Calculated properties

BaTe2O6 in Cmcm, No. 63 / HSE06 / computed direct gap Eg^dir: 3.98 eV / computed electronic band gap Eg with SOC included: 3.33 eV
Ba2HfSnS6 in P2_1/c, No. 14 / HSE06 / computed direct gap Eg^dir: 1.36 eV / computed electronic band gap Eg with SOC included: 1.35 eV
AlTe in P6_3/mmc, No. 194 / HSE06 / computed direct gap Eg^dir: 2.80 eV / computed electronic band gap Eg with SOC included: 1.84 eV / density ρ: 3.79 g/cm^3 / decomposition energy (negative if stable): 5 meV/atom
PbTcO3 in Imma, No. 74 / HSE06 / computed direct gap Eg^dir: 2.59 eV
CaCrO4 in I41/amd / HSE06 / computed direct gap Eg^dir: 3.70 eV
InAlO3 in C2/c / r2SCAN / computed direct gap Eg^dir: 3.15 eV
PbCdZn4BeIn8Se20 in P1, No. 1 / HSE06 / computed direct gap Eg^dir: 1.29 eV
TiO2 in Pbcn / HSE06 / computed direct gap Eg^dir: 3.87 eV; vs lab value: TiO2 (anatase, I41/amd): smallest direct gap = 3.5 eV